amorphous InGaZnO4, Ga atom (neighbours O at 1.86, 1.89, 1.92, 1.93 and 2.00 Å; nearest metal In at 2.94 Å), defect-free, quenched sample 7
functional: LAK ΔSCF on r2SCAN geometries
remark: not checked against measurements; a learned potential made the glass
Ga 2p binding energy relative to the average for gallium in the defect-free film: -0.26 eV

beta-Ga₂O₃, substitutional N on the O site adjacent to substitutional Sn on the Ga site, charge 0, on the O site with 4 Ga at 1.87 to 2.07 Å and the Ga site with 6 O at 1.94 to 2.07 Å, atom: Ga with 5 O at 1.93 to 2.24 Å and 1 N at 1.96 Å, 2.0 Å from the defect
functional: r2SCAN ΔSCF
remark: such values missed their lab check, which had only other elements
ΔE_B(Ga 2p) relative to the same site in the perfect lattice: -0.29 eV
ΔE_B(Ga 2p) relative to the perfect-crystal Ga site average: -0.33 eV
initial-state contribution to the Ga 2p core-level shift relative to the same site in the perfect crystal: -0.17 eV
screening contribution to the Ga 2p binding-energy shift with respect to the corresponding site in the pristine crystal: -0.12 eV